r2SCAN+U run on Fe6O7F5 [C2, #5] finished: volume = 11 Å³/atom